IrPTe (P21/c) by r2SCAN → highest phonon frequency 427 cm-1, mean phonon frequency 223 cm-1, Debye temperature of the mean phonon frequency 428 K, widest phonon gap 103 cm-1, zero point energy 41.5 meV/atom, isochoric specific heat at 298 K 0.191 J/(g K)
CaFS₂Sc (P4/nmm, no. 129) by r2SCAN → highest phonon frequency 472 cm-1, highest longitudinal phonon frequency at gamma 472 cm-1, mean phonon frequency 228 cm-1, Debye temperature of the mean phonon frequency 438 K, widest phonon gap 0 cm-1, zero point energy 42.4 meV/atom
CuF₆Sr (R-3m, no. 166) by r2SCAN (remark: has imaginary modes; may be too low, without LO-TO splitting) → highest phonon frequency 598 cm-1
AgCuAl2O4 (P-6m2) by r2SCAN → highest phonon frequency 855 cm-1, highest longitudinal phonon frequency at gamma 855 cm-1, mean phonon frequency 405 cm-1, Debye temperature of the mean phonon frequency 777 K, widest phonon gap 0 cm-1, zero point energy 75.3 meV/atom
Na6WO6 (R-3) by r2SCAN → highest phonon frequency 733 cm-1, mean phonon frequency 312 cm-1, Debye temperature of the mean phonon frequency 598 K, widest phonon gap 78 cm-1, zero point energy 57.9 meV/atom, isochoric specific heat at 298 K 0.631 J/(g K)
Al₂P₄Sr₃ (C2/c, no. 15) by r2SCAN → highest phonon frequency 429 cm-1, highest longitudinal phonon frequency at gamma 429 cm-1, mean phonon frequency 212 cm-1, Debye temperature of the mean phonon frequency 406 K, widest phonon gap 27 cm-1, zero point energy 39.4 meV/atom
Ba₂CuO₆Sb (I4/mmm, no. 139) by r2SCAN (remark: has imaginary modes; may be too low, without LO-TO splitting) → highest phonon frequency 708 cm-1
EuKS₄Si (P2₁, no. 4) by r2SCAN (remark: may be too low, without LO-TO splitting) → highest phonon frequency 546 cm-1
AgO₈Ru₂Sr (C2/m, no. 12) by r2SCAN (remark: has imaginary modes; may be too low, without LO-TO splitting) → highest phonon frequency 860 cm-1
Be₁₇Ca₁₂O₂₉ (F-43m, no. 216) by r2SCAN → highest phonon frequency 1102 cm-1, highest longitudinal phonon frequency at gamma 1099 cm-1, mean phonon frequency 481 cm-1, Debye temperature of the mean phonon frequency 923 K, widest phonon gap 49 cm-1, zero point energy 89.5 meV/atom
Al₄O₁₂Sb₂Sr (I4/m, no. 87) by r2SCAN → highest phonon frequency 866 cm-1, highest longitudinal phonon frequency at gamma 860 cm-1, mean phonon frequency 443 cm-1, Debye temperature of the mean phonon frequency 850 K, widest phonon gap 0 cm-1, zero point energy 82.4 meV/atom
CuRb₂S₄V (Fddd, no. 70) by r2SCAN+rVV10 → highest phonon frequency 498 cm-1, highest longitudinal phonon frequency at gamma 498 cm-1, mean phonon frequency 194 cm-1, Debye temperature of the mean phonon frequency 373 K, widest phonon gap 101 cm-1, zero point energy 36.2 meV/atom
MnCrVSe4 (Cm) by r2SCAN → highest phonon frequency 266 cm-1, mean phonon frequency 158 cm-1, Debye temperature of the mean phonon frequency 303 K, widest phonon gap 0 cm-1, zero point energy 29.4 meV/atom, isochoric specific heat at 298 K 0.349 J/(g K)
monoclinic potassium gadolinium tungstate by r2SCAN → highest phonon frequency 947 cm-1, highest longitudinal phonon frequency at gamma 942 cm-1, mean phonon frequency 362 cm-1, Debye temperature of the mean phonon frequency 695 K, widest phonon gap 72 cm-1, zero point energy 67.3 meV/atom
SrGa₂S₄ (strontium thiogallate) (I422, no. 97) by r2SCAN → highest phonon frequency 402 cm-1, mean phonon frequency 207 cm-1, Debye temperature of the mean phonon frequency 396 K, widest phonon gap 61 cm-1, zero point energy 38.4 meV/atom, isochoric specific heat at 298 K 0.444 J/(g K)
Fe(BF₄)₂ (iron(II) tetrafluoroborate) (C2/m, no. 12) by r2SCAN+U+rVV10 → highest phonon frequency 1339 cm-1, highest longitudinal phonon frequency at gamma 1338 cm-1
Bi₂CuO₆Pt (P2₁/c, no. 14) by r2SCAN (remark: may be too low, without LO-TO splitting) → highest phonon frequency 649 cm-1
Al₅N₃O₃ (Pmm2, no. 25) by r2SCAN → highest phonon frequency 1083 cm-1, highest longitudinal phonon frequency at gamma 1083 cm-1, mean phonon frequency 515 cm-1, Debye temperature of the mean phonon frequency 988 K, widest phonon gap 57 cm-1, zero point energy 95.8 meV/atom
ordered CuGa₀.₅Al₀.₅Se₂ (I-4, no. 82) by r2SCAN → highest phonon frequency 366 cm-1, highest longitudinal phonon frequency at gamma 366 cm-1, mean phonon frequency 171 cm-1, Debye temperature of the mean phonon frequency 328 K, widest phonon gap 85 cm-1, zero point energy 31.8 meV/atom
C15 CaRh₂ by r2SCAN → highest phonon frequency 259 cm-1, mean phonon frequency 148 cm-1, Debye temperature of the mean phonon frequency 284 K, widest phonon gap 0 cm-1, zero point energy 27.6 meV/atom, isochoric specific heat at 298 K 0.290 J/(g K)
niningerite (magnesium sulfide) by r2SCAN → highest phonon frequency 407 cm-1, highest longitudinal phonon frequency at gamma 407 cm-1, mean phonon frequency 228 cm-1, Debye temperature of the mean phonon frequency 437 K, widest phonon gap 0 cm-1, zero point energy 42.4 meV/atom; vs experiment: zone-centre LO phonon = 430 cm⁻¹ (NaCl type)
Ba₂N₃P (P-1, no. 2) by r2SCAN → highest phonon frequency 996 cm-1, highest longitudinal phonon frequency at gamma 996 cm-1, mean phonon frequency 363 cm-1, Debye temperature of the mean phonon frequency 697 K, widest phonon gap 73 cm-1, zero point energy 67.6 meV/atom
FeO₂₀Ru₄Sr₁₀ (I4/m, no. 87) by r2SCAN+U (remark: may be too low, without LO-TO splitting) → highest phonon frequency 762 cm-1
vivianite (Fe₃(PO₄)₂·8H₂O) by r2SCAN+U+rVV10 → highest phonon frequency 3592 cm-1, highest longitudinal phonon frequency at gamma 3592 cm-1, mean phonon frequency 982 cm-1, Debye temperature of the mean phonon frequency 1883 K, widest phonon gap 1554 cm-1, zero point energy 182.5 meV/atom